First-principles data

formula; space group; system; method; remark; result
GaBNAs; P3m1; -; PET-OMat-S (machine-learned potential); -; volume 13.2 Å³ per atom
AlPd2Ta; P4/mmm; +2% biaxial strain in (001), no Poisson relaxation; HISS+SOC; without LO-TO splitting; highest zone-center phonon frequency 266 cm⁻¹
InMg2; Pmmn; -; mBEEF; -; density of states within about 0.2 eV of the Fermi level 0.364 states/eV per atom
GeSnO4; P2/c; -; r²SCAN; -; bulk modulus 228 GPa
GaInLi2Se4; I-4; -; SCAN+rVV10; -; volume 24.3 Å³ per atom
CdZrMg; P4/nmm; -; HSE; -; calculated band gap 0.00 eV
HfLiNO; Pmmn; -; r²SCAN; -; mean electron effective mass 0.60 electron masses
MgCaTe2; R-3m; -; LMBJ; -; hole mass (harmonic mean over directions) 0.418 m_e
Be4SO3; Amm2; -1% biaxial strain in the (001) plane; r²SCAN; -; "longest distance from Be to its first shell of neighbours 1.782 Å; strain normal to the (001) plane 0.541 %"
Sc2Te2Se; Cc; +1.5% shear strain between [010] and [001]; GW (G0W0@HSE06); -; calculated band gap 1.55 eV
Hf2ZrS6; Cm; -1% uniaxial strain along [100]; SOGGA; -; "energy relative to the unstrained cell 0.638 meV/atom; uniaxial stress, positive in tension -0.937 GPa"
Au2ScMgSi2; P-6m2; -; MACE-MPA-0 (machine-learned potential); without LO-TO splitting; highest zone-center phonon frequency 270 cm⁻¹